First-principles data

According to r2SCAN+rVV10, BaCsAs (Pnma) has a theoretical band gap of 1.6 eV. According to r2SCAN, Sc2MgZn5 (Amm2) has a plasma frequency of 4.60 eV, a rms Fermi velocity of 5.48 ×10⁵ m/s, a resistivity times mean free path of 13.8 ×10⁻¹⁶ Ω m², a lowest plasma frequency of 4.05 eV, a highest plasma frequency of 5.27 eV and a resistivity times mean free path along best axis of 10.4 ×10⁻¹⁶ Ω m². At the r2SCAN+rVV10 level, C₁₃H₁₂ClNO (P2₁) shows an electrons per atom (filled shells, C 2p) of 2.8, a band centre from the valence band top (filled shells, C 2p) of -4.80 eV, an electrons per atom (filled shells, H 1s) of 0.6, a band centre from the valence band top (filled shells, H 1s) of -5.81 eV, an electrons per atom (filled shells, O 2p) of 5.0 and a band centre from the valence band top (filled shells, O 2p) of -3.33 eV. According to r2SCAN+U, CrDyTeO₆ (P3̄1c) (remark: 4f levels left out; 4f moments left out) has a gap slope with pressure of 20.7 meV/GPa, a theoretical gap slope with log volume of -3.34 eV, a log moment slope with log volume of 0.12 and a hydrostatic bulk modulus of 161 GPa. According to r2SCAN+rVV10, Ag2AuSiTe4 (I-42m) has a states at the Fermi level per eV per atom of its element (Ag 4d) of 0.26, a states at the Fermi level per eV per atom of its element (Au 5d) of 0.45, a states at the Fermi level per eV per atom of its element (Si 3p) of 0.054, a states at the Fermi level per eV per atom of its element (Te 5s) of 0.006 and a states at the Fermi level per eV per atom of its element (Te 5p) of 0.95. At the r2SCAN level, Co₂CaSi₃ (Cmcm) shows an elastic constant (C11) of 209 GPa, an elastic constant (C12) of 117 GPa, an elastic constant (C13) of 62.2 GPa, an elastic constant (C22) of 264 GPa, an elastic constant (C23) of 86.4 GPa and an elastic constant (C33) of 310 GPa. At the r2SCAN level, BaWN3 (C2/m) shows a nearest neighbours (N–N) of 1.32 Å, a nearest neighbours (W–N) of 1.78 Å and a nearest neighbours (Ba–N) of 2.65 Å. According to r2SCAN, Ni₂SrGe (P6₃/mmc) has an energy of formation of -0.4 eV/atom.